Computed values

Crystal  System  Method  Remark  Result
chlorine-passivated silicon (001) 2×1 surface at −1.5% strain parallel to the surface  reaction SiH4(g) + Cl* → H* + SiH3Cl(g) (exchange with a surface group; the two bonds swap partners) at a surface Si atom, 2.29 nm² cell  transition-state theory on r2SCAN+rVV10  not checked against measurements  log10 r (r in s⁻¹ per free site), from the gas phase at 1 Torr and 400 °C -8.8; log10 r (r in s⁻¹ per free site), from the gas phase at 1 Torr and 600 °C -6.0; log10 r (r in s⁻¹ per free site), from the gas phase at 1 Torr and 800 °C -4.3; log10 r (r in s⁻¹ per free site), from the gas phase at 1 Torr and 1000 °C -3.0
NH2/NH-terminated β-Si3N4(0001) (6.0 NH2/nm², 6.0 NH/nm²)  etch step (*N)2(*NH)Si(OCH3) + HF(g) → (*N)2SiF(OCH3)···*NH2 (HF adding across the Si-N back bond (to *NH)), 1.50 nm² cell  transition-state theory on HSE06-D3(BJ)//r2SCAN+rVV10  r2SCAN+rVV10 missed its lab check on barriers  log₁₀ of the barrier-crossing rate (s⁻¹ per free site) from the gas phase at 250 °C and 1 Torr -6.1; log₁₀ of the barrier-crossing rate (s⁻¹ per free site) from the gas phase at 600 °C and 1 Torr -2.7; log₁₀ of the surface reaction rate constant k (s⁻¹) from the adsorbed state at 25 °C -13.7; log₁₀ of the surface reaction rate constant k (s⁻¹) from the adsorbed state at 250 °C -2.5; log₁₀ of the surface reaction rate constant k (s⁻¹) from the adsorbed state at 600 °C 3.4
α-cristobalite SiO2(101) with 4.9 single silanols per nm²  reaction O-SiMe3* + SiCl4 → O-SiCl3* + SiMe3Cl (inhibitor's displacement; following O-H* + SiMe3(NMe2) → O-SiMe3* + HNMe2; the grafted Si is bonded to one O of the surface), 1.63 nm² cell  transition-state theory on r2SCAN+rVV10  not checked against measurements  log10 r (r in s⁻¹ per free site), from the gas phase at 1 Torr and 100 °C -33.4; log10 r (r in s⁻¹ per free site), from the gas phase at 1 Torr and 200 °C -26.5; log10 r (r in s⁻¹ per free site), from the gas phase at 1 Torr and 300 °C -21.9; log10 r (r in s⁻¹ per free site), from the gas phase at 1 Torr and 400 °C -18.7; log10 k (s⁻¹) for barrier crossing from the adsorbed state, 100 °C -27.8; log10 k (s⁻¹) for barrier crossing from the adsorbed state, 200 °C -19.8
bare Si(001)-2×1 surface with one C atom buried just below the reaction site  reaction SiH3CH3(g) → SiH2CH3* + H* (dissociative adsorption) at the two atoms of one dimer (bare Si and bare Si), 2.36 nm² cell  transition-state theory on r2SCAN+rVV10  this method missed its lab check on barriers  log10 r (r in s⁻¹ per free site), from the gas phase at 1 Torr and 400 °C 3.4; log10 r (r in s⁻¹ per free site), from the gas phase at 1 Torr and 600 °C 3.1; log10 r (r in s⁻¹ per free site), from the gas phase at 1 Torr and 800 °C 2.9; log10 r (r in s⁻¹ per free site), from the gas phase at 1 Torr and 1000 °C 2.8; log10 k (s⁻¹) for barrier crossing from the adsorbed state, 400 °C 9.8; log10 k (s⁻¹) for barrier crossing from the adsorbed state, 600 °C 10.3
(111) surface of germanium with every outermost atom terminated by a single hydrogen atom  etch step (*Ge)3GeF + HF(g) → (*Ge)2GeF2 + *GeH (HF breaking the Ge-Ge back bond), 1.25 nm² cell  transition-state theory on r2SCAN+rVV10  this method missed its lab check on barriers  log₁₀ of the barrier-crossing rate (s⁻¹ per free site) from the gas phase at 25 °C and 1 Torr -20.9; log₁₀ of the barrier-crossing rate (s⁻¹ per free site) from the gas phase at 250 °C and 1 Torr -10.7; log₁₀ of the barrier-crossing rate (s⁻¹ per free site) from the gas phase at 600 °C and 1 Torr -5.2; log₁₀ of the surface reaction rate constant k (s⁻¹) from the adsorbed state at 25 °C -18.4; log₁₀ of the surface reaction rate constant k (s⁻¹) from the adsorbed state at 250 °C -5.2; log₁₀ of the surface reaction rate constant k (s⁻¹) from the adsorbed state at 600 °C 1.8
otherwise H-covered Si(001)-2×1  reaction SbH3(g) → SbH2* + H* (dissociative adsorption; SbH2 goes to the Ge atom and H to the Si atom) at the two atoms of one dimer (bare Si and bare Ge), 2.36 nm² cell  transition-state theory on rev-vdW-DF2//r2SCAN+rVV10  r2SCAN+rVV10 missed its lab check on barriers  log10 r (r in s⁻¹ per free site), from the gas phase at 1 Torr and 400 °C 4.5; log10 r (r in s⁻¹ per free site), from the gas phase at 1 Torr and 600 °C 3.9; log10 r (r in s⁻¹ per free site), from the gas phase at 1 Torr and 800 °C 3.6; log10 r (r in s⁻¹ per free site), from the gas phase at 1 Torr and 1000 °C 3.4; log10 k (s⁻¹) for barrier crossing from the adsorbed state, 400 °C 10.1; log10 k (s⁻¹) for barrier crossing from the adsorbed state, 600 °C 10.5
clean anatase TiO2 (101) slab  etch step *TiF2 + HF(g) → *TiF2-F + H (on 1 O) (HF splitting its H-F bond; once the site has reacted with 2 HF), 1.16 nm² cell  transition-state theory on r2SCAN+rVV10  not checked against measurements; a lower path may exist  log10 r (r in s⁻¹ per free site) from the gas phase at 1 Torr, 250 °C 4.2; log10 r (r in s⁻¹ per free site) from the gas phase at 1 Torr, 600 °C 3.5; log10 k (k in s⁻¹) at 25 °C, starting from the adsorbed state 3.9; log10 k (k in s⁻¹) at 250 °C, starting from the adsorbed state 7.6; log10 k (k in s⁻¹) at 600 °C, starting from the adsorbed state 9.5
GaN(000-1):H  reaction H(g) + H* → H2(g) (abstraction by a radical) at a surface N atom, H on three top atoms in four, 1.05 nm² cell  transition-state theory on r2SCAN+rVV10  this method missed its lab check on barriers  log10 r (r in s⁻¹ per free site), from the gas phase at 1 Torr and 700 °C 4.8; log10 r (r in s⁻¹ per free site), from the gas phase at 1 Torr and 900 °C 5.0; log10 r (r in s⁻¹ per free site), from the gas phase at 1 Torr and 1100 °C 5.1
hydroxylated m-HfO2(-111) with 2.3 terminal and 2.3 bridging OH groups per nm²  reaction O-Hf(NEt2)3* + H2O → O-Hf(NEt2)2(OH)* + HNEt2 (co-reactant's ligand exchange; following O-H* + Hf(NEt2)4 → O-Hf(NEt2)3* + HNEt2; the grafted Hf is bonded to two O of the surface), 1.31 nm² cell  transition-state theory on ωB97M-V//r2SCAN+rVV10  r2SCAN+rVV10 missed its lab check on barriers; a higher saddle may lie on the way; the barrier may be largely the molecule's release from another site  log10 r (r in s⁻¹ per free site), from the gas phase at 1 Torr and 300 °C -2.8; log10 r (r in s⁻¹ per free site), from the gas phase at 1 Torr and 400 °C -2.1; log10 k (s⁻¹) for barrier crossing from the adsorbed state, 100 °C -10.8; log10 k (s⁻¹) for barrier crossing from the adsorbed state, 200 °C -5.8; log10 k (s⁻¹) for barrier crossing from the adsorbed state, 300 °C -2.5; log10 k (s⁻¹) for barrier crossing from the adsorbed state, 400 °C -0.2
bare wz-ZnO(10-10) slab  etch step CH2F2(g) → CH2F (on 1 O and 1 Zn) + F (on 1 Zn) (CH2F2 breaking its C-F bond), 1.34 nm² cell  transition-state theory on HSE06-D3(BJ)//r2SCAN+rVV10  not checked against measurements  log₁₀ of the barrier-crossing rate (s⁻¹ per free site) from the gas phase at 25 °C and 1 Torr -17.3; log₁₀ of the barrier-crossing rate (s⁻¹ per free site) from the gas phase at 250 °C and 1 Torr -9.1; log₁₀ of the barrier-crossing rate (s⁻¹ per free site) from the gas phase at 600 °C and 1 Torr -4.4; log₁₀ of the surface reaction rate constant k (s⁻¹) from the adsorbed state at 25 °C -14.7; log₁₀ of the surface reaction rate constant k (s⁻¹) from the adsorbed state at 250 °C -2.9; log₁₀ of the surface reaction rate constant k (s⁻¹) from the adsorbed state at 600 °C 3.4